Computed values

SevenNet-l3i5 (machine-learned potential) run on barium palladium selenide (Ba₂PdSe) [#166] finished: G_H = 14.79 GPa, VRH-averaged elastic modulus E = 37.80 GPa, second-order elastic constant C11 = 49.01 GPa, second-order elastic constant C12 = 17.13 GPa, second-order elastic constant C13 = 20.24 GPa, second-order elastic constant C33 = 42.59 GPa
SevenNet-l3i5 (machine-learned potential) run on Al₆Ga₂N₇P [#156] finished: G_H = 57.58 GPa, VRH-averaged elastic modulus E = 154.0 GPa, second-order elastic constant C11 = 258.8 GPa, second-order elastic constant C12 = 100.7 GPa, second-order elastic constant C13 = 96.44 GPa, second-order elastic constant C33 = 320.8 GPa
rigid-ion Morse (force field) run on barium strontium tin oxide (BaSrSn₃O₈) [#8] finished: G_H = 36.69 GPa, VRH-averaged elastic modulus E = 97.05 GPa, highest Γ-point phonon frequency of the simulation cell = 745.1 cm-1, polycrystalline Poisson's ratio ν (Hill average) = 0.323, aggregate compressional wave velocity V_P = 4.942 km s⁻¹, polycrystalline transverse sound velocity = 2.529 km s⁻¹
PET-OMAD-S (machine-learned potential) run on rubidium strontium tin sulfide (Rb₂SrSn₂S₄) [#12] finished: G_H = 10.59 GPa, VRH-averaged elastic modulus E = 27.57 GPa, highest Γ-point phonon frequency of the simulation cell = 292.3 cm-1, polycrystalline Poisson's ratio ν (Hill average) = 0.301, aggregate compressional wave velocity V_P = 3.088 km s⁻¹, polycrystalline transverse sound velocity = 1.646 km s⁻¹
PET-OMAD-S (machine-learned potential) run on TaNb2W3Al2 [C2] finished: G_H = 88.38 GPa, VRH-averaged elastic modulus E = 230.5 GPa, highest Γ-point phonon frequency of the simulation cell = 313.1 cm-1, energy of mixing ΔE_mix (reference states: Ta₃W₃Al₂ and Nb₃W₃Al₂, both in space group R32) = -0.367 meV per atom, polycrystalline Poisson's ratio ν (Hill average) = 0.304, aggregate compressional wave velocity V_P = 4.998 km s⁻¹
r²SCAN run on hafnium titanium sulfide (HfTi₃S₈) [#166] finished: G_H = 34.25 GPa, VRH-averaged elastic modulus E = 84.46 GPa, polycrystalline Poisson's ratio ν (Hill average) = 0.233, aggregate compressional wave velocity V_P = 5.022 km s⁻¹, polycrystalline transverse sound velocity = 2.963 km s⁻¹, Debye temperature from elastic constants = 357.0 K
PET-OMat-S (machine-learned potential) run on Fe₂Ti₃Zr₆Hf₃Se₄ [#157] finished: G_H = 57.73 GPa, VRH-averaged elastic modulus E = 148.7 GPa, second-order elastic constant C11 = 192.8 GPa, second-order elastic constant C12 = 81.15 GPa, second-order elastic constant C13 = 82.98 GPa, second-order elastic constant C33 = 173.3 GPa
PET-OMAD-S (machine-learned potential) run on Ba2Sb3AsP2 [P1] finished: G_H = 18.17 GPa, VRH-averaged elastic modulus E = 46.55 GPa, highest Γ-point phonon frequency of the simulation cell = 416.9 cm-1, energy of mixing ΔE_mix (reference states: BaAs₂P and BaSb₂P, both in space group C2/m) = 8.992 meV per atom, polycrystalline Poisson's ratio ν (Hill average) = 0.281, aggregate compressional wave velocity V_P = 3.322 km s⁻¹
GGA-PBEsol run on strontium tungstate (SrWO₄) [#13] finished: G_H = 38.45 GPa, VRH-averaged elastic modulus E = 100.6 GPa, polycrystalline Poisson's ratio ν (Hill average) = 0.309, aggregate compressional wave velocity V_P = 4.535 km s⁻¹, polycrystalline transverse sound velocity = 2.386 km s⁻¹, Debye temperature from elastic constants = 331.6 K
SevenNet-0 (machine-learned potential) run on molybdenum monoboride (MoB) [#62] finished: G_H = 76.70 GPa, VRH-averaged elastic modulus E = 212.8 GPa, polycrystalline Poisson's ratio ν (Hill average) = 0.387, aggregate compressional wave velocity V_P = 7.007 km s⁻¹, polycrystalline transverse sound velocity = 3.008 km s⁻¹, Debye temperature from elastic constants = 462.8 K; vs experiment: MoB (phase not stated): Debye temperature 553 K (calorimetric, low-temperature specific heat); MoB (α, I41/amd): Young's modulus 345 GPa (298 K)
PET-OMat-S (machine-learned potential) run on copper silver titanium telluride (CuAg₃TiTe₄) [#23] finished: G_H = 14.33 GPa, VRH-averaged elastic modulus E = 38.32 GPa, highest Γ-point phonon frequency of the simulation cell = 244.4 cm-1, energy of mixing ΔE_mix (reference states: Cu₄TiTe₄ and Ag₄TiTe₄, both in space group I4̄2m) = -10.46 meV per atom, polycrystalline Poisson's ratio ν (Hill average) = 0.337, aggregate compressional wave velocity V_P = 3.088 km s⁻¹
SevenNet-0 (machine-learned potential) run on strontium lead oxide (Sr₃PbO₄) [#221] finished: G_H = 38.23 GPa, VRH-averaged elastic modulus E = 97.80 GPa, highest Γ-point phonon frequency of the simulation cell = 243.6 cm-1, polycrystalline Poisson's ratio ν (Hill average) = 0.279, aggregate compressional wave velocity V_P = 4.482 km s⁻¹, polycrystalline transverse sound velocity = 2.481 km s⁻¹
SevenNet-l3i5 (machine-learned potential) run on ScInCrF6 [C2] finished: G_H = 10.61 GPa, VRH-averaged elastic modulus E = 28.19 GPa, polycrystalline Poisson's ratio ν (Hill average) = 0.328, aggregate compressional wave velocity V_P = 3.571 km s⁻¹, polycrystalline transverse sound velocity = 1.806 km s⁻¹, Debye temperature from elastic constants = 228.0 K
PET-OMat-S (machine-learned potential) run on Mg₂GeSe₄ [#121] finished: G_H = 11.45 GPa, VRH-averaged elastic modulus E = 29.99 GPa, second-order elastic constant C11 = 40.34 GPa, second-order elastic constant C12 = 15.89 GPa, second-order elastic constant C13 = 23.35 GPa, second-order elastic constant C33 = 30.83 GPa
PET-OMat-S (machine-learned potential) run on hafnium manganese oxide (HfMn₂O₃) [#190] finished: G_H = 54.90 GPa, VRH-averaged elastic modulus E = 143.4 GPa, highest Γ-point phonon frequency of the simulation cell = 582.9 cm-1, energy of mixing ΔE_mix (reference states: HfO and MnO, both in space group P6̄2m) = -95.83 meV per atom, polycrystalline Poisson's ratio ν (Hill average) = 0.306, aggregate compressional wave velocity V_P = 5.113 km s⁻¹
MACE-MPA-0 (machine-learned potential) run on PdPtNi2Si2 [P21/m] finished: G_H = 46.82 GPa, VRH-averaged elastic modulus E = 129.4 GPa, highest Γ-point phonon frequency of the simulation cell = 425.3 cm-1, polycrystalline Poisson's ratio ν (Hill average) = 0.382, aggregate compressional wave velocity V_P = 4.888 km s⁻¹, polycrystalline transverse sound velocity = 2.138 km s⁻¹
GGA-PBEsol run on MgHfNi2Bi2 [I-42d] finished: G_H = 54.43 GPa, VRH-averaged elastic modulus E = 137.8 GPa, second-order elastic constant C11 = 179.8 GPa, second-order elastic constant C12 = 59.56 GPa, second-order elastic constant C13 = 56.42 GPa, second-order elastic constant C33 = 178.0 GPa
PET-MAD-S 1.6 (machine-learned potential) run on Cd2Zn4S2Te3Se [Cm] finished: G_H = 22.74 GPa, VRH-averaged elastic modulus E = 59.52 GPa, highest Γ-point phonon frequency of the simulation cell = 296.9 cm-1, energy of mixing ΔE_mix (reference states: CdZn₂STe₂ and CdZn₂SSe₂, both in space group P3m1) = 4.748 meV per atom, polycrystalline Poisson's ratio ν (Hill average) = 0.309, aggregate compressional wave velocity V_P = 3.936 km s⁻¹
HSE run on silver cadmium aluminum telluride (AgCd₂AlTe₄) [#121] finished: G_H = 16.03 GPa, VRH-averaged elastic modulus E = 42.65 GPa, second-order elastic constant C11 = 55.79 GPa, second-order elastic constant C12 = 34.55 GPa, second-order elastic constant C13 = 35.55 GPa, second-order elastic constant C33 = 54.76 GPa
MACE-MPA-0 (machine-learned potential) run on intermetallic Ti₂TaMo₂ [#166] finished: G_H = 66.48 GPa, VRH-averaged elastic modulus E = 178.6 GPa, second-order elastic constant C11 = 272.9 GPa, second-order elastic constant C12 = 141.0 GPa, second-order elastic constant C13 = 152.7 GPa, second-order elastic constant C33 = 267.2 GPa
PET-OMat-S (machine-learned potential) run on strontium gold phosphide (Sr₂AuP) [#160] finished: G_H = 14.66 GPa, VRH-averaged elastic modulus E = 37.27 GPa, polycrystalline Poisson's ratio ν (Hill average) = 0.271, aggregate compressional wave velocity V_P = 3.004 km s⁻¹, polycrystalline transverse sound velocity = 1.684 km s⁻¹, Debye temperature from elastic constants = 175.1 K
PET-MAD-S 1.6 (machine-learned potential) run on MgHgTe2 [C2/c] finished: G_H = 9.86 GPa, VRH-averaged elastic modulus E = 24.51 GPa, polycrystalline Poisson's ratio ν (Hill average) = 0.243
PET-MAD-S 1.6 (machine-learned potential) run on intermetallic ZrPtZn [#189] finished: G_H = 51.60 GPa, VRH-averaged elastic modulus E = 139.0 GPa, second-order elastic constant C11 = 235.3 GPa, second-order elastic constant C12 = 118.2 GPa, second-order elastic constant C13 = 128.9 GPa, second-order elastic constant C33 = 161.5 GPa
PET-OMat-S (machine-learned potential) run on tantalum vanadium iron phosphide (Ta₃VFe₄P₄) [#6] finished: G_H = 137.3 GPa, VRH-averaged elastic modulus E = 348.6 GPa, highest Γ-point phonon frequency of the simulation cell = 443.2 cm-1, energy of mixing ΔE_mix (reference states: VFeP and TaFeP, both in space group Pnma) = 3.894 meV per atom, polycrystalline Poisson's ratio ν (Hill average) = 0.269, aggregate compressional wave velocity V_P = 6.434 km s⁻¹
MACE-MPA-0 (machine-learned potential) run on CaSr₂BaSb₂O [#107] finished: G_H = 21.92 GPa, VRH-averaged elastic modulus E = 54.39 GPa, second-order elastic constant C11 = 72.31 GPa, second-order elastic constant C12 = 21.83 GPa, second-order elastic constant C13 = 20.21 GPa, second-order elastic constant C33 = 50.19 GPa
PET-MAD-S 1.6 (machine-learned potential) run on InZn₂PN₄ [#31] finished: G_H = 85.42 GPa, VRH-averaged elastic modulus E = 220.3 GPa, polycrystalline Poisson's ratio ν (Hill average) = 0.290, aggregate compressional wave velocity V_P = 6.937 km s⁻¹, polycrystalline transverse sound velocity = 3.775 km s⁻¹, Debye temperature from elastic constants = 555.2 K
MACE-MPA-0 (machine-learned potential) run on MnRhCoSi [F-43m] finished: G_H = 69.15 GPa, VRH-averaged elastic modulus E = 186.6 GPa, second-order elastic constant C11 = 256.9 GPa, second-order elastic constant C12 = 181.2 GPa, second-order elastic constant C44 = 103.5 GPa, polycrystalline Poisson's ratio ν (Hill average) = 0.349
PET-OMat-S (machine-learned potential) run on Mn3Ni2 [P4/mmm] finished: G_H = 47.45 GPa, VRH-averaged elastic modulus E = 126.6 GPa, second-order elastic constant C11 = 149.4 GPa, second-order elastic constant C12 = 125.0 GPa, second-order elastic constant C13 = 111.0 GPa, second-order elastic constant C33 = 149.9 GPa
PET-OMat-S (machine-learned potential) run on Sc4BiTe3 [I4/mmm] finished: G_H = 25.65 GPa, VRH-averaged elastic modulus E = 67.50 GPa, second-order elastic constant C11 = 142.7 GPa, second-order elastic constant C12 = 20.16 GPa, second-order elastic constant C13 = 20.44 GPa, second-order elastic constant C33 = 141.8 GPa
PET-OMat-S (machine-learned potential) run on scandium hafnium phosphide (ScHfP₂) [#141] finished: G_H = 75.23 GPa, VRH-averaged elastic modulus E = 186.5 GPa, second-order elastic constant C11 = 291.2 GPa, second-order elastic constant C12 = 35.94 GPa, second-order elastic constant C13 = 35.25 GPa, second-order elastic constant C33 = 277.9 GPa
r²SCAN run on Rb₃CsBr₄F₄ [#38] finished: G_H = 8.18 GPa, VRH-averaged elastic modulus E = 21.80 GPa, energy of mixing ΔE_mix (reference states: RbBrF and CsBrF, both in space group I4/mmm) = 6.530 meV per atom, polycrystalline Poisson's ratio ν (Hill average) = 0.332, aggregate compressional wave velocity V_P = 2.892 km s⁻¹, polycrystalline transverse sound velocity = 1.449 km s⁻¹
PET-OMat-S (machine-learned potential) run on NiAgCu3 [R3m] finished: G_H = 47.76 GPa, VRH-averaged elastic modulus E = 128.5 GPa, second-order elastic constant C11 = 222.3 GPa, second-order elastic constant C12 = 106.9 GPa, second-order elastic constant C13 = 88.80 GPa, second-order elastic constant C33 = 229.7 GPa